## K2SnSeTe in P2_1/m, uniaxial strain ε = +0.75% along [010]
HSE06 results
longest Se–neighbour distance in the first coordination sphere: 2.580 Å
⟨ε_⊥⟩: -0.157 %

## Sb4Te4Se3S in P1, uniaxial strain ε = -2% along [010]
PBEsol results
longest Se–neighbour distance in the first coordination sphere: 2.906 Å
⟨ε_⊥⟩: 0.269 %

## Sr5N2Se2 in C2/m, biaxial ε_∥ = +1.5%, (001) plane
HSE06 results
longest Se–neighbour distance in the first coordination sphere: 3.253 Å
out-of-plane strain ε_⊥ for the (001) orientation: -1.029 %

## NbMoWReSe8 in Pmm2, biaxial ε_∥ = +0.75%, (010) plane
r²SCAN+D3(BJ) results
longest Se–neighbour distance in the first coordination sphere: 2.578 Å
out-of-plane strain ε_⊥ for the (010) orientation: -0.187 %

## CsSe3 in P-1, uniaxial strain ε = +1.6% along [001]
r²SCAN results
longest Se–neighbour distance in the first coordination sphere: 2.390 Å

## Pb6S5Se in C2/m, uniaxial strain ε = -1.6% along [100]
HSE06 results
longest Se–neighbour distance in the first coordination sphere: 3.045 Å
⟨ε_⊥⟩: 0.504 %

## NbCr2Se5S in Cm, -0.5% uniaxial strain along [010]
rev-vdW-DF2 results
longest Se–neighbour distance in the first coordination sphere: 2.611 Å
⟨ε_⊥⟩: 0.122 %

## Mn6S4SeTe in Cm, uniaxial strain ε = +1% along [001]
HSE06 results
remark: not the ground state
longest Se–neighbour distance in the first coordination sphere: 2.595 Å
⟨ε_⊥⟩: -0.356 %

## AgSe2O5 in C2/c, -3% biaxial strain in the (001) plane
r²SCAN+D3(BJ) results
longest Se–neighbour distance in the first coordination sphere: 1.834 Å
out-of-plane strain ε_⊥ for the (001) orientation: 2.964 %

## Ag3PSe4 in Pmn2_1, biaxial ε_∥ = -1.5%, (001) plane
r²SCAN results
longest Se–neighbour distance in the first coordination sphere: 2.232 Å
out-of-plane strain ε_⊥ for the (001) orientation: 1.552 %

## CuBSSe in Cc, +1.6% biaxial strain in the (100) plane
HSE06 results
longest Se–neighbour distance in the first coordination sphere: 2.090 Å
out-of-plane strain ε_⊥ for the (100) orientation: -0.927 %

## PdNb2Se6 in C2/m, biaxial ε_∥ = -1.5%, (100) plane
r²SCAN+D3(BJ) results
longest Se–neighbour distance in the first coordination sphere: 2.730 Å
out-of-plane strain ε_⊥ for the (100) orientation: 1.013 %